Calculated properties

Formula & Theory & Height of Ti above the clean surface's top atoms [Å] & Displacement of Ti from the lattice site [Å] & Distance from Ti to the nearest Si [Å] & Distance from Ti to the nearest Mo [Å] & Bader charge of Ti [e] & Largest displacement of a host atom [Å] \\
\hline
titanium incorporated at one Si lattice site 2.5 Å beneath the Si-terminated (112) surface of MoSi2 (tetragonal) & rev-vdW-DF2 & -2.42 & 0.09 & 2.60 & 2.64 & 1.14 & 0.24 \\